First-principles data

Task: estimate the r2SCAN+rVV10 result for the (01-18) surface of CsK8Br (R3m, no. 160).
Answer: E_surf 0.16 J/m^2